First-principles data

When the reaction O-SiH(NMe2)(OH)* + H2O → O-SiH(OH)2* + HNMe2 (co-reactant's ligand exchange; following O-H* + SiH(NMe2)3 → O-SiH(NMe2)2* + HNMe2 and then O-SiH(NMe2)2* + H2O → O-SiH(NMe2)(OH)* + HNMe2; the grafted Si is bonded to one O of the surface) on α-cristobalite SiO2(101) with 4.9 single silanols per nm² (1.63 nm² cell) is calculated with HSE06-D3(BJ)//r2SCAN+rVV10 (remark: r2SCAN+rVV10 missed its lab check on barriers; a higher saddle may lie on the way; the path ends above the lowest product, and the step's own rise may be far lower), the overall ΔE‡ including the desorption step (greatest rise from any state to any that follows it) is 0.92 eV.

We ran r2SCAN+rVV10 on the ligand transfer F* + SiHCl(CH3)2 → Cl* + SiHF(CH3)2, which hands Cl to a top Al atom (originally bonded to 4 F and 2 O) on glassy AlOF (A = 1.39 nm² per surface cell) (remark: this method missed its lab check on barriers; a more strongly bound state lies off this path; one site of one small amorphous model; the starting site has a lower form) and found that its Ea,overall (largest rise from any state to a later one, incl. desorption) is 1.19 eV.

When the reaction O-H* + Sn(OMe)4 → O-Sn(OMe)3* + MeOH (first ligand exchange) on α-Al2O3(0001) hydroxylated to 15.3 bridging OH/nm² (lateral cell size 1.37 nm²) is calculated with RPBE//r2SCAN+rVV10 (remark: r2SCAN+rVV10 missed its lab check on barriers; the path ends above the lowest product, and the step's own rise may be far lower), the overall ΔE‡ including the desorption step (greatest rise from any state to any that follows it) is 0.33 eV.

We ran r2SCAN+rVV10 on rescaled rev-vdW-DF2 geometries on inward diffusion of F at the Co/Si-terminated CoSi2(110) surface (the most weakly bound atom of an adsorbed layer of 4.9 F atoms/nm² (4 per cell), with the others left on the surface, from its most stable site up to 2.15 Å deep to that 2.15 to 4.3 Å deep) (remark: not checked against measurements; metastable, as a structure with a displaced host atom lies over 1 eV lower) and found that its ZPE-uncorrected overall barrier is 0.48 eV.

We ran r2SCAN+rVV10 on rescaled rev-vdW-DF2 geometries on diffusion of subsurface S toward the Si/Ti-terminated Ti5Si3(0001) surface (from the preferred subsurface site in the top 2.15 Å to the preferred adsorption site, at 2.1 S atoms per nm²) (remark: not checked against measurements; the slab may have a lower magnetic state) and found that its ZPE-uncorrected overall barrier is 2.90 eV.

When S out-diffusion at the Nb(110) surface (1.6 S nm⁻², initial state: lowest-energy site 2.15–4.3 Å deep, final state: lowest-energy site ≤ 2.15 Å deep) is calculated with r2SCAN+rVV10 on rescaled rev-vdW-DF2 geometries (remark: not checked against measurements), the ZPE-uncorrected overall barrier is 1.72 eV.

When nitrogen in-diffusion at Mo(100) (initial state: most stable surface site, final state: most stable subsurface site down to 2.15 Å, moving atom: the most weakly adsorbed of 4 N per cell (5.0 nm⁻²), others remain adsorbed) is calculated with BEEF-vdW on rescaled rev-vdW-DF2 geometries (remark: not checked against measurements), the ZPE-uncorrected overall barrier is 2.44 eV.

We ran rev-vdW-DF2//r2SCAN+rVV10 on the etch step (*N)(*O)2Si(NH2) + HF(g) + H2O(g) → (*N)(*O)SiF(NH2) + *OH + H2O(g) (HF breaking the Si-O back bond, with H2O as the proton's relay) on amorphous Si2N2O with 1.7 × 10¹⁴ NH2/cm², 3.4 × 10¹⁴ OH/cm² and 3.4 × 10¹⁴ NH/cm² (Si site, starting coordination 2 O (1.63, 1.64 Å) + 2 N (1.71, 1.72 Å), rupture of the 1.63 Å bond, lateral cell area 1.18 nm²) (remark: r2SCAN+rVV10 missed its lab check on barriers; a better way to the gas may need less; a higher saddle may lie on the way; a lower path may exist; its edge-sharing tetrahedra may be unusually reactive; one patch of a glass that a learned potential made; one site of one small amorphous model; the surface is metastable, as it has a lower form) and found that its effective activation energy Ea,eff (largest rise from any state to any subsequent state, desorption included) is 1.38 eV.

We ran HSE06-D3(BJ)//r2SCAN+rVV10 on the ligand transfer Cl* + Hacac → acac* + HCl, which hands acac to a top Ga atom (originally bonded to 3 N and 2 Cl) on (0001) surface of GaN with an Cl : top-Ga ratio of 3 : 4 (A = 1.05 nm² per surface cell) (remark: r2SCAN+rVV10 missed its lab check on barriers; a higher saddle may lie on the way; includes a rearrangement after desorption; other bonds change too; the polar slab has an unscreened field) and found that its Ea,overall (largest rise from any state to a later one, incl. desorption) is 0.92 eV.

When the ligand transfer F* + BCl3 → Cl* + BFCl2, which hands Cl to a top Al atom (originally bonded to 6 F) on 6-fold site of α-AlF3(01-12) (A = 1.92 nm² per surface cell) is calculated with HSE06-D3(BJ)//r2SCAN+rVV10 (remark: r2SCAN+rVV10 missed its lab check on barriers; a lower path may exist; a more strongly bound state lies off this path), the Ea,overall (largest rise from any state to a later one, incl. desorption) is 0.81 eV.

When the reaction O-H* + HfI4 → O-HfI3* + HI (first ligand exchange) on hydroxylated monoclinic HfO2(-111), with 2.3 terminal OH and 2.3 bridging OH per nm² (1.31 nm² cell) is calculated with ωB97M-V//r2SCAN+rVV10 (remark: r2SCAN+rVV10 missed its lab check on barriers; a higher saddle may lie on the way; a lower path may exist; other bonds change too; the path ends above the lowest product, and the step's own rise may be far lower), the Ea,overall incl. desorption (largest energy increase from any state to a later one) is 1.44 eV.

We ran RPBE on rescaled rev-vdW-DF2 geometries on inward diffusion of C at the Si/Ti-terminated TiSi(210) surface (axes b < c < a, 1.0 C atoms/nm², from its most stable site on the surface to that up to 2.15 Å deep) (remark: not checked against measurements) and found that its ZPE-uncorrected overall barrier is 0.54 eV.

We ran RPBE on rescaled rev-vdW-DF2 geometries on outward diffusion of S at the Si-terminated C54-TiSi2(111) surface (axes a < b < c, 1.5 S atoms/nm², from its most stable site up to 2.15 Å deep to that on the surface) (remark: not checked against measurements; the clean surface is partly reconstructed; a host atom moved far off its site; metastable, as a structure with a displaced host atom lies lower; the saddle leads to a state with a displaced host atom) and found that its ZPE-uncorrected overall barrier is 0.28 eV.

When the ligand transfer F* + ZrCl4 → Cl* + ZrFCl3, which hands Cl to a top Zn atom (originally bonded to 4 F and 1 O) on fluorinated (10-10) facet of wurtzite-phase ZnO carrying 11.9 F per square nanometre (A = 1.34 nm² per surface cell) is calculated with ωB97M-V//r2SCAN+rVV10 (remark: r2SCAN+rVV10 missed its lab check on barriers; a higher saddle may lie on the way; a more strongly bound state lies off this path; the surface is metastable, as it has a lower form), the Ea,overall (largest rise from any state to a later one, incl. desorption) is 1.76 eV.

We ran RPBE//r2SCAN+rVV10 on the etch step *Zn + *OH + HF(g) → *Zn-F + H2O(g) (HF turning OH into H2O, with its F going to Zn) on a-InGaZnO4 with 6.9 OH/nm² (A = 1.16 nm² per surface cell) (remark: not checked against measurements; a better way to the gas may need less; one patch of a glass that a learned potential made; the saddle covers only part of the step; the surface is metastable, as it has a lower form) and found that its Ea,overall (largest rise from any state to a later one, incl. desorption) is 0.95 eV.

We ran RPBE//r2SCAN+rVV10 on the ligand transfer F* + HCl → Cl* + HF, which hands Cl to a top In atom (originally bonded to 6 F) on InF3(01-12) (1.17 nm² cell) (remark: r2SCAN+rVV10 missed its lab check on barriers; a more strongly bound state lies off this path) and found that its Ea,overall (largest rise from any state to a later one, incl. desorption) is 0.38 eV.

When the etch step (*N)2(*NH)SiCl + HCl(g) + H2O(g) → (*N)(*NH)SiCl2 + *NH + H2O(g) (HCl breaking the Si-N back bond (to *N), with H2O as the proton's relay) on (0001) face of beta-Si3N4 carrying 6.0 NH2 and 6.0 NH groups per square nanometer (1.50 nm² slab model) is calculated with rev-vdW-DF2//r2SCAN+rVV10 (remark: r2SCAN+rVV10 missed its lab check on barriers; a better way to the gas may need less; a higher saddle may lie on the way; a proton is already shared or passed in the adsorbed state), the effective activation energy Ea,eff (largest rise from any state to any subsequent state, desorption included) is 3.50 eV.

We ran RPBE on rescaled rev-vdW-DF2 geometries on N out-diffusion at the W(110) surface (6 N adatoms per cell (10.5 nm⁻²), the most weakly bound one resurfacing from its preferred site at most 2.15 Å deep to its preferred surface site while the rest remain adsorbed) (remark: not checked against measurements; the saddle leads to a state with another adatom moved) and found that its ZPE-uncorrected overall barrier is 1.14 eV.

When the ligand transfer F* + Hhfac → hfac* + HF, which hands hfac to a top Li atom (originally bonded to 5 F) on LiF(100) (1.18 nm² cell) is calculated with r2SCAN+rVV10 (remark: this method missed its lab check on barriers; a higher saddle may lie on the way; a lower path may exist; no saddle was found; the barrier may be largely the molecule's release from another site; the product has a lower form), the Ea,overall (largest rise from any state to a later one, incl. desorption) is 1.93 eV.

We ran ωB97M-V//r2SCAN+rVV10 on the ligand transfer F* + TiCl4 → Cl* + TiFCl3, which hands Cl to a top Y atom (originally bonded to 3 O and 3 F) on fluorinated bixbyite Y2O3(111), with 3.1 F per nm² (1.94 nm² cell) (remark: r2SCAN+rVV10 missed its lab check on barriers; the ligand ends on another atom; the products lie above the transition state; the reagent may bind far more strongly at the surface's O; the saddle covers only part of the step) and found that its Ea,overall (largest rise from any state to a later one, incl. desorption) is 2.04 eV.

When inward diffusion of F at the Si-terminated IrSi(011) surface (axes b < a < c, the most weakly bound atom of an adsorbed layer of 5.1 F atoms/nm² (4 per cell), with the others left on the surface, from its most stable site up to 2.15 Å deep to that 2.15 to 4.3 Å deep) is calculated with RPBE on rescaled rev-vdW-DF2 geometries (remark: not checked against measurements; a host atom moved far off its site; a whole plane shifted sideways, so it may depend on the slab's size), the ZPE-uncorrected overall barrier is 1.49 eV.

When the etch step *PdF + *F → PdF2(g) (the Pd is an adatom, and takes F from the terrace) on Pd(111) with a terrace F density of 1.0 per nm² (A = 1.05 nm² per surface cell) is calculated with RPBE//r2SCAN+rVV10 (remark: not checked against measurements; its electronic state is in doubt; the open-shell product is less sure; the saddle may be that of another motion), the Ea,overall (largest rise from any state to a later one, incl. desorption) is 1.93 eV.

We ran ωB97M-V//r2SCAN+rVV10 on the ligand transfer F* + TiCl4 → Cl* + TiFCl3, which hands Cl to a top Hf atom (originally bonded to 6 F; already with 1 Cl in place of as many F) on HfF4(100) (1.52 nm² cell) (remark: r2SCAN+rVV10 missed its lab check on barriers; a lower path may exist; a more strongly bound state lies off this path; the barrier may be largely the molecule's release from another site) and found that its Ea,overall (largest rise from any state to a later one, incl. desorption) is 1.24 eV.

When the ligand transfer F* + HCl → Cl* + HF, which hands Cl to a top Sc atom (originally bonded to 6 F) on sixfold-coordinated site on ScF3(100) (A = 1.62 nm² per surface cell) is calculated with rev-vdW-DF2//r2SCAN+rVV10 (remark: r2SCAN+rVV10 missed its lab check on barriers; a barrierless path may exist; a higher saddle may lie on the way; a lower path may exist; a more strongly bound state lies off this path), the Ea,overall (largest rise from any state to a later one, incl. desorption) is 1.13 eV.

When the etch step (*P)2(*PH)GaCl → the surface without it + GaCl(g) (GaCl leaving; once the site has reacted with 1 HCl) on (110)-oriented GaP with a clean surface (A = 1.25 nm² per surface cell) is calculated with rev-vdW-DF2//r2SCAN+rVV10 (remark: not checked against measurements; a spin crossing wasn't calculated; it's only for a move to another site; the saddle may be that of another motion), the Ea,overall (largest rise from any state to a later one, incl. desorption) is 2.69 eV.

When the reaction O-H* + MgCp2 → O-Mg(C5H5)* + CpH (first ligand exchange) on β-Ga2O3(010), hydroxylated, terminal OH 5.8 nm⁻², bridging OH 5.8 nm⁻² (lateral cell area of 1.37 nm²) is calculated with r2SCAN+rVV10 (remark: this method missed its lab check on barriers; a higher saddle may lie on the way; the path ends above the lowest product, and the step's own rise may be far lower), the Ea,overall incl. desorption (largest energy increase from any state to a later one) is 0.75 eV.

We ran RPBE//r2SCAN+rVV10 on the ligand transfer F* + TiBr4 → Br* + TiFBr3, which hands Br to a top Zr atom (originally bonded to 6 F) on β-ZrF4 (100) surface (A = 1.54 nm² per surface cell) (remark: r2SCAN+rVV10 missed its lab check on barriers; a higher saddle may lie on the way; a more strongly bound state lies off this path; the saddle may be that of another motion) and found that its Ea,overall (largest rise from any state to a later one, incl. desorption) is 1.10 eV.

We ran RPBE//r2SCAN+rVV10 on the reaction O-InMe2* + OH → O-InMe(OH)* + Me (ligand's substitution by a radical; following O-H* + InMe3 → O-InMe2* + CH4; the grafted In is bonded to one O and one OH of the surface) on hydroxylated In2O3 (bixbyite) (111), 3.4 bridging OH/nm^2 (lateral cell area of 1.78 nm²) (remark: not checked against measurements; a barrierless path may exist; a lower path may exist; other bonds change too) and found that its Ea,overall incl. desorption (largest energy increase from any state to a later one) is 0.08 eV.

We ran rev-vdW-DF2//r2SCAN+rVV10 on the etch step *OH + *OH → *O + H2O(g) (H2O forming from OH and a neighbouring OH; once the site has reacted with 2 HCl) on pristine rutile TiO2(110) (A = 1.15 nm² per surface cell) (remark: not checked against measurements; a better way to the gas may need less; sensitive to the slab's thickness; the initial surface may have a lower form) and found that its Ea,overall (largest rise from any state to a later one, incl. desorption) is 1.90 eV.

We ran r2SCAN+rVV10 on rescaled rev-vdW-DF2 geometries on chlorine in-diffusion at Rh(110) (Cl coverage 1.6 nm⁻², inward, lowest-energy surface site → lowest-energy site at 2.15–4.3 Å depth) (remark: not checked against measurements; a lower route may have been missed) and found that its ZPE-uncorrected overall barrier is 8.11 eV.

We ran rev-vdW-DF2//r2SCAN+rVV10 on the etch step (*C)3CH + O(g) → (*C)3C• + OH(g) (O• taking H) on diamond(111), with one H on each top C atom (0.88 nm² cell) (remark: r2SCAN+rVV10 missed its lab check on barriers; a spin crossing wasn't calculated; no saddle was found; other bonds change too; semilocal DFT tends to lower or remove radicals' barriers; the barrier from the intact adsorbed state is unknown) and found that its Ea,overall (largest rise from any state to a later one, incl. desorption) is 4.40 eV.

When N in-diffusion at Al/Ru-terminated RuAl(110) (nitrogen coverage 1.3 nm⁻², from the most favorable site on the surface to the most favorable one at most 2.15 Å beneath it) is calculated with RPBE on rescaled rev-vdW-DF2 geometries (remark: not checked against measurements), the ZPE-uncorrected overall barrier is 1.63 eV.